Calculated properties

When ScTiP2 (R-3m) is calculated with AM05, the electronic DOS in a window of about ±0.2 eV centered on the Fermi energy is 0.520 states/eV per atom and the average electron speed at the Fermi level is 4.308 10⁵ m/s.

We ran PBEsol+SOC on LaYHgZn (F-43m) and found that its electronic DOS in a window of about ±0.2 eV centered on the Fermi energy is 1.310 states/eV per atom, its average electron speed at the Fermi level is 2.185 10⁵ m/s, its G_Hill is 19.93 GPa, its E_Hill is 54.04 GPa, its single-crystal elastic constant C11 is 77.61 GPa and its single-crystal elastic constant C12 is 55.03 GPa.

We ran r2SCAN+rVV10+SOC on SrCdSn (P63mc) and found that its electronic DOS in a window of about ±0.2 eV centered on the Fermi energy is 0.067 states/eV per atom.

We ran WC on CuGaO2 (I-42d) and found that its electronic DOS in a window of about ±0.2 eV centered on the Fermi energy is 0.555 states/eV per atom.

We ran HSE06 hybrid DFT on VMo (Pm-3m) and found that its electronic DOS in a window of about ±0.2 eV centered on the Fermi energy is 0.498 states/eV per atom and its average electron speed at the Fermi level is 8.714 10⁵ m/s.

We ran HSE06 hybrid DFT on SrZn (R-3m) and found that its electronic DOS in a window of about ±0.2 eV centered on the Fermi energy is 0.723 states/eV per atom and its average electron speed at the Fermi level is 4.740 10⁵ m/s.

We ran HSE06 hybrid DFT on Hf5Hg (P4/mmm) and found that its electronic DOS in a window of about ±0.2 eV centered on the Fermi energy is 0.853 states/eV per atom.

When In2Sb (P63/mmc) (on the lattice of In2Bi) is calculated with r2SCAN meta-GGA (remark: doubtful), the electronic DOS in a window of about ±0.2 eV centered on the Fermi energy is 0.366 states/eV per atom.

When Zr2Co (I4/mcm) is calculated with mBEEF, the electronic DOS in a window of about ±0.2 eV centered on the Fermi energy is 1.044 states/eV per atom.

We ran HSE06+D3(BJ) on NbVS3Te (P3m1) and found that its electronic DOS in a window of about ±0.2 eV centered on the Fermi energy is 0.286 states/eV per atom, its spin polarization ratio near the Fermi energy is 68.18 % and its largest local magnetic moment (spin contribution) is 1.024 Bohr magnetons.

When SrSnP (P4/nmm) is calculated with HSE06 hybrid DFT, the electronic DOS in a window of about ±0.2 eV centered on the Fermi energy is 0.228 states/eV per atom.

When Na2Cu2TiTe4 (C2/m) is calculated with BEEF-vdW, the electronic DOS in a window of about ±0.2 eV centered on the Fermi energy is 0.286 states/eV per atom.

When Cu3Au-type PtCu3 is calculated with DFT (PBEsol), the electronic DOS in a window of about ±0.2 eV centered on the Fermi energy is 0.488 states/eV per atom and the average electron speed at the Fermi level is 5.543 10⁵ m/s.

When wolfram (Pm-3n) is calculated with TM (remark: doubtful), the electronic DOS in a window of about ±0.2 eV centered on the Fermi energy is 0.336 states/eV per atom.

We ran HSE06 hybrid DFT on YNi3ZnAl (P2/m) (in the CaNi3ZnAl lattice) and found that its electronic DOS in a window of about ±0.2 eV centered on the Fermi energy is 0.466 states/eV per atom.

We ran HSE12s on Co2LiSn (Fm-3m) (in the Co2FeSn lattice) and found that its electronic DOS in a window of about ±0.2 eV centered on the Fermi energy is 0.221 states/eV per atom, its spin polarization ratio near the Fermi energy is -11.41 % and its largest local magnetic moment (spin contribution) is 1.956 Bohr magnetons.

We ran r2SCAN meta-GGA on A15 V3Ge (+2.4% [110] uniaxial strain, lateral dimensions fixed) and found that its electronic DOS in a window of about ±0.2 eV centered on the Fermi energy is 1.368 states/eV per atom, its strain energy per atom is 5.660 meV per atom and its uniaxial stress (tension positive) is 6.200 GPa.

When CsWBr6 (R-3m) (+1.5% biaxial strain in the (0001) plane) is calculated with r2SCAN meta-GGA, the electronic DOS in a window of about ±0.2 eV centered on the Fermi energy is 1.361 states/eV per atom, the strain energy per atom is 1.190 meV per atom and the mean in-plane stress σ∥ (positive = tensile) is 0.288 GPa.

We ran r2SCAN meta-GGA on Ti3Cu4Ga2 (P-62m) and found that its electronic DOS in a window of about ±0.2 eV centered on the Fermi energy is 0.610 states/eV per atom.

When GeSiC (P3m1) (at 6 GPa) is calculated with DFT (PBEsol), the electronic DOS in a window of about ±0.2 eV centered on the Fermi energy is 0.215 states/eV per atom, the Drude ħω_p (rms average over x, y and z) is 5.163 eV, the ħω_p,ab is 5.377 eV, the ħω_p,c is 4.705 eV, the orientationally averaged ρλ figure of merit is 15.38 10⁻¹⁶ Ω m² and the ρ0λ within the basal plane is 14.68 10⁻¹⁶ Ω m².

When SrRu2S4O2 (C2) (+2% (001) biaxial strain, out-of-plane dimension fixed) is calculated with AM05, the electronic DOS in a window of about ±0.2 eV centered on the Fermi energy is 0.484 states/eV per atom.

When CSi7 (Amm2) is calculated with GFN1-xTB (tight binding), the electronic DOS in a window of about ±0.2 eV centered on the Fermi energy is 0.145 states/eV per atom.

When Si4GeSn3 (P2) (+1.2% [001] uniaxial strain) is calculated with AM05, the electronic DOS in a window of about ±0.2 eV centered on the Fermi energy is 0.037 states/eV per atom, the strain energy per atom is 0.859 meV per atom and the uniaxial stress (tension positive) is 0.916 GPa.

We ran optB86b-vdW on PtNiB2 (Pmn21) and found that its electronic DOS in a window of about ±0.2 eV centered on the Fermi energy is 0.378 states/eV per atom.

We ran DFT (PBEsol) on Zr2NbC2 (C2/c) and found that its electronic DOS in a window of about ±0.2 eV centered on the Fermi energy is 0.445 states/eV per atom.

When As2Sb2S3 (R-3m) is calculated with HSE06+D3(BJ), the electronic DOS in a window of about ±0.2 eV centered on the Fermi energy is 0.077 states/eV per atom.

We ran vdW-DF-cx on WTa2VC3 (R3m) and found that its electronic DOS in a window of about ±0.2 eV centered on the Fermi energy is 0.427 states/eV per atom.

We ran DFT-LDA on B11 TiAu (P4/nmm) (+2.4% uniaxial strain along [001]) and found that its electronic DOS in a window of about ±0.2 eV centered on the Fermi energy is 0.508 states/eV per atom, its average electron speed at the Fermi level is 4.420 10⁵ m/s, its strain energy per atom is 3.633 meV per atom and its uniaxial stress (tension positive) is 2.897 GPa.

When Ta2SiC (P63/mmc) is calculated with DFT-LDA, the electronic DOS in a window of about ±0.2 eV centered on the Fermi energy is 0.321 states/eV per atom.

When TaGeSi (P4/mmm) is calculated with optB88-vdW, the electronic DOS in a window of about ±0.2 eV centered on the Fermi energy is 0.274 states/eV per atom.

When plutonium(III) chloride (P63/m) (+3% (0001) biaxial strain) is calculated with HSE06 hybrid DFT (remark: doubtful), the electronic DOS in a window of about ±0.2 eV centered on the Fermi energy is 0.703 states/eV per atom and the spin polarization ratio near the Fermi energy is 100 %.

When Ga2Al2PBi3 (Amm2) is calculated with r2SCAN meta-GGA, the electronic DOS in a window of about ±0.2 eV centered on the Fermi energy is 0.067 states/eV per atom.